DFT results

Within rev-vdW-DF2, CdSiCl6 (R3) is found to have an electron effective mass of 0.65 electron masses.
Within PET-OMAD-S+D3(BJ) (machine-learned potential), ordered In0.4Ga0.6P (R3m) is found to have a volume of 21.6 Å³ per atom.
The (001) facet of CaGe (Cmcm) (t_film = 15.7 Å) was studied in GGA-PBE (remark: doubtful: it includes the strain energy of another functional's geometry), where its surface energy equals 0.56 J/m².
Within GGA-PBE, the (010) facet of TaVO5 (P21/m) (t_film = 3.7 Å) is found to have a mean distance to the nearest neighbour of 1.765 Å, a distance between the film's outermost nuclei of 2.192 Å and a shortest distance between two atoms of 1.624 Å.